Computed values

r2SCAN+rVV10 gives the reaction PH3 → PH2* + H* (with the H going to the surface's O, opening one of the surface's Si-O bonds) on amorphous SiO2 with 4.1 OH/nm² (slab cell with a surface area of 1.45 nm²) (remark: one patch of a glass that a learned potential made; the slab has a lower form) a Bader partial charge on the reacting Si atom in the transition-state structure of 3.25 e, a Bader partial charge on the reacting O atom in the transition-state structure of -1.57 e, a Bader partial charge on the reacting P atom in the transition-state structure of 0.53 e and a Bader partial charge on the reacting H atom in the transition-state structure of 0.52 e. r2SCAN+rVV10 predicts that the reaction [CH3O3S]* + HfCp(NMe2)3 → NMe2* + [CH3O3S]Hf(C5H5)(NMe2)2 (HfCp(NMe2)3 = (cyclopentadienyl)tris(dimethylamido)hafnium) at a full inhibitor layer of methanesulfonic acid (bound by MeSO3H + NH2* → CH3SO3* + NH3; 3.4 per nm²), less one molecule per cell, on amorphous Si3N4 film surface with NH2 and NH site densities of 4.3 and 4.3 nm⁻², respectively (slab cell with a surface area of 1.16 nm²) (remark: an unconfirmed saddle; one patch of a glass that a learned potential made; the slab has a lower form) has a Bader partial charge on the reacting Si atom in the transition-state structure of 3.11 e, a Bader partial charge on the reacting O atom in the transition-state structure of -1.54 e, a Bader partial charge on the reacting Hf atom in the transition-state structure of 2.40 e and a Bader partial charge on the reacting N atom in the transition-state structure of -1.22 e.